DFT results

According to LAK on r2SCAN geometries, ZnO:Nb (P6₃mc) with [Nb] = 8.8×10²⁰ cm⁻³ (2.08% of Zn sites) (periodic array of neutral dopants, at the undoped r2SCAN lattice, site symmetry m, no spin-orbit coupling) (remark: not checked against measurements; another form is close in energy, and other methods may prefer it) has a Fermi energy above the conduction band edge for jellium doping of the pure host to the same electron density of 1.442 eV.
According to LAK on r2SCAN geometries, ZnO:Hf (P6₃mc) with [Hf] = 5.9×10²⁰ cm⁻³ (1.39% of Zn sites) (neutral dopants in a periodic supercell, undoped r2SCAN lattice parameters, without SOC) (remark: not checked against measurements) has a Fermi energy above the conduction band edge for jellium doping of the pure host to the same electron density of 1.185 eV.
According to TASK on r2SCAN geometries, 3C-SiC (F-43m) with P on 6.25% of the Si sites (3.0×10²¹ cm⁻³) (periodic array of neutral dopants, at the undoped r2SCAN lattice, no spin-orbit coupling) (remark: not checked against measurements) has a Fermi energy above the conduction band edge for jellium doping of the pure host to the same electron density of 1.040 eV.
At the TASK on r2SCAN geometries level, Hf-doped β-Ga2O3 (C2/m, 2.5% of Ga sites substituted, 9.5×10²⁰ cm⁻³) (ordered array of neutral impurities, 6 nearest-neighbor O, pure host's r2SCAN lattice, spin-orbit coupling neglected) (remark: not checked against measurements) shows a Fermi energy above the conduction band edge for jellium doping of the pure host to the same electron density of 0.976 eV.
At the TASK on r2SCAN geometries level, InGaZnO4 (R3m) with Si on 6.25% of the In sites (7.7×10²⁰ cm⁻³) (crystal with Ga and Zn in separate layers, periodic array of neutral dopants, at the undoped r2SCAN lattice, no spin-orbit coupling) (remark: not checked against measurements) shows a Fermi level relative to the conduction band minimum in the rigid-band model of the undoped host with the same number of electrons of 0.918 eV and a rigid-band density of states at the Fermi level of the undoped host at the same electron concentration of 1.5e+21 per eV per cm³.
At the r2SCAN level, Cl-doped SnO2 (P42/mnm, 1.04% of O sites substituted, 5.7×10²⁰ cm⁻³) (ordered uncharged dopants of point symmetry mm2, r2SCAN-optimized lattice of the undoped material, spin-orbit effects ignored) (remark: not checked against measurements; another form is close in energy, and other methods may prefer it) shows a Fermi level relative to the conduction band minimum in the rigid-band model of the undoped host with the same number of electrons of 0.899 eV and a rigid-band density of states at the Fermi level of the undoped host at the same electron concentration of 1.2e+21 per eV per cm³.
According to TASK on r2SCAN geometries, Ge-site P-doped Si3Ge (P-4m2, P/(P+Ge) = 3.12%, N_P = 3.8×10²⁰ cm⁻³) (neutral dopants arranged periodically in an ordered alloy, fixed undoped r2SCAN cell, without spin-orbit interaction) (remark: not checked against measurements; the sampled k-points may miss some valleys) has a penetration of the Fermi level into the conduction band of 0.342 eV.
According to LAK on r2SCAN geometries, 3C-SiC (F-43m) with Te on 3.7% of the Si sites (1.8×10²¹ cm⁻³) (periodic array of neutral dopants, at the undoped r2SCAN lattice, site symmetry -43m, no spin-orbit coupling) (remark: not checked against measurements; another form is close in energy, and other methods may prefer it; the Fermi level is uncertain) has a penetration of the Fermi level into the conduction band of 1.004 eV.
At the r2SCAN level, bulk SiGe (F-43m) in which 3.12% of the silicon sites are occupied by phosphorus (impurity density 7.3×10²⁰ cm⁻³) (neutral dopants arranged periodically in an ordered alloy, fixed undoped r2SCAN cell, without spin-orbit interaction) (remark: not checked against measurements) shows a Fermi energy above the conduction band edge for jellium doping of the pure host to the same electron density of 0.234 eV.
According to r2SCAN, H-doped InGaZnO4 (R3m, 2.78% of O sites substituted, 1.4×10²¹ cm⁻³) (crystal with Ga and Zn in separate layers, periodic array of neutral dopants, site beside 1 Ga and 3 Zn, at the undoped r2SCAN lattice, site symmetry m, no spin-orbit coupling) (remark: not checked against measurements) has a Fermi energy above the conduction band edge for jellium doping of the pure host to the same electron density of 1.344 eV.
According to LAK on r2SCAN geometries, β-Ga2O3 (C2/m) with Cl on 5.56% of the O sites (3.2×10²¹ cm⁻³) (periodic array of neutral dopants, site beside 3 Ga (1 of them tetrahedral), at the undoped r2SCAN lattice, no spin-orbit coupling) (remark: not checked against measurements) has a penetration of the Fermi level into the conduction band of 1.779 eV.
According to TASK on r2SCAN geometries, GaAs (F-43m) with S on 3.7% of the As sites (8.1×10²⁰ cm⁻³) (periodic array of neutral dopants, at the undoped r2SCAN lattice, no spin-orbit coupling) (remark: not checked against measurements; the sampled k-points may miss some valleys) has a Fermi energy above the conduction band edge for jellium doping of the pure host to the same electron density of 0.686 eV.
According to TASK on r2SCAN geometries, Si3Ge:Bi (P-4m2, [Bi] = 2.5×10²⁰ cm⁻³, 2.08% of Ge sites) (neutral dopants arranged periodically in an ordered alloy, fixed undoped r2SCAN cell, without spin-orbit interaction) (remark: not checked against measurements; the sampled k-points may miss some valleys) has a penetration of the Fermi level into the conduction band of 0.302 eV.
According to TASK on r2SCAN geometries, Si-site P-doped Si3Ge (P-4m2, P/(P+Si) = 2.08%, N_P = 7.5×10²⁰ cm⁻³) (ordered alloy, periodic array of neutral dopants, site beside 4 Si, at the undoped r2SCAN lattice, site symmetry -42m, no spin-orbit coupling) (remark: not checked against measurements; another form is close in energy, and other methods may prefer it) has a Fermi level relative to the conduction band minimum in the rigid-band model of the undoped host with the same number of electrons of 0.456 eV and a rigid-band density of states at the Fermi level of the undoped host at the same electron concentration of 4e+21 per eV per cm³.
According to HSE06 on r2SCAN geometries, β-Ga2O3 (C2/m) with Hf on 4.17% of the Ga sites (1.6×10²¹ cm⁻³) (periodic array of neutral dopants, site beside 6 O, at the undoped r2SCAN lattice, site symmetry m, no spin-orbit coupling) (remark: not checked against measurements) has a Fermi energy above the conduction band edge for jellium doping of the pure host to the same electron density of 1.434 eV.
At the r2SCAN level, c-Si (Fd-3m) at a substitutional As doping level of 3.9×10²⁰ cm⁻³ (atomic fraction 0.781%) (neutral dopants in a periodic supercell, undoped r2SCAN lattice parameters, without SOC) (remark: not checked against measurements) shows a Fermi level relative to the conduction band minimum in the rigid-band model of the undoped host with the same number of electrons of 0.163 eV and a rigid-band density of states at the Fermi level of the undoped host at the same electron concentration of 4.4e+21 per eV per cm³.